With r2SCAN, we obtain for Ba2Ta15O32 [R-3] a spectral width of the hyperbolic region of 0.00 eV, a chroma C* of 5, a L* value of 57, a CIELAB a* of 0.00, a CIELAB b* of 5 and a smallest principal plasma frequency ħω_p of 0.62 eV.
With r2SCAN, we obtain for CaNiGe₂ [Cmcm] a spectral width of the hyperbolic region of 0.00 eV, a chroma C* of 6, a L* value of 70, a CIELAB a* of 5, a CIELAB b* of 4 and a smallest principal plasma frequency ħω_p of 3.98 eV.
With r2SCAN, we obtain for Sc₃Cu₄Ge₄ [Immm] a spectral width of the hyperbolic region of 0.00 eV, a chroma C* of 1, a L* value of 76, a CIELAB a* of 0.00, a CIELAB b* of 0.0 and a smallest principal plasma frequency ħω_p of 2.37 eV.
With r²SCAN+rVV10, we obtain for B2 ScAl [Pm-3m] a spectral width of the hyperbolic region of 0.00 eV, a chroma C* of 5, a L* value of 82, a CIELAB a* of -1, a CIELAB b* of 4 and a smallest principal plasma frequency ħω_p of 3.67 eV.
Calculations on Ba₃Nb₁₆O₂₃ [Cmmm] with r2SCAN yield a spectral width of the hyperbolic region of 0.00 eV, a chroma C* of 7, a L* value of 69, a CIELAB a* of 1, a CIELAB b* of 7 and a smallest principal plasma frequency ħω_p of 1.30 eV.
With r²SCAN+rVV10, we obtain for Hf2Pt3 [I4/mmm] a spectral width of the hyperbolic region of 0.00 eV, a chroma C* of 7, a L* value of 66, a CIELAB a* of -5, a CIELAB b* of -5 and a smallest principal plasma frequency ħω_p of 4.12 eV.
Calculations on HfTe₅ [Cmcm] with r²SCAN+rVV10 yield a spectral width of the hyperbolic region of 0.00 eV, a chroma C* of 9, a L* value of 71, a CIELAB a* of 4, a CIELAB b* of 8 and a solar absorptance αs (flat surface) of 53 %.
Calculations on HfTa3N4 [Pm-3m] with r2SCAN yield a spectral width of the hyperbolic region of 0.00 eV, a chroma C* of 5, a L* value of 96, a CIELAB a* of -1, a CIELAB b* of 5 and a smallest principal plasma frequency ħω_p of 9.99 eV.
With r²SCAN+rVV10, we obtain for Bi₂In₂S₅ [P3̄m1] a spectral width of the hyperbolic region of 0.00 eV, a chroma C* of 3, a L* value of 70, a CIELAB a* of 2, a CIELAB b* of 3 and a solar absorptance αs (flat surface) of 59 %.
Calculations on Cr3SiB4 [Pmmm] with r2SCAN yield a spectral width of the hyperbolic region of 0.00 eV, a chroma C* of 4, a L* value of 78, a CIELAB a* of -2, a CIELAB b* of 4 and a smallest principal plasma frequency ħω_p of 1.89 eV.
With r2SCAN, we obtain for Y₄Bi₃Te [R3̄m] a spectral width of the hyperbolic region of 0.00 eV, a chroma C* of 1, a L* value of 69.3, a CIELAB a* of -1, a CIELAB b* of 0.0 and a smallest principal plasma frequency ħω_p of 2.86 eV.
With r2SCAN, we obtain for Pr3HfSb5 [P63/mcm] a spectral width of the hyperbolic region of 0.00 eV, a chroma C* of 2, a L* value of 77.1, a CIELAB a* of -1, a CIELAB b* of 2 and a smallest principal plasma frequency ħω_p of 1.90 eV.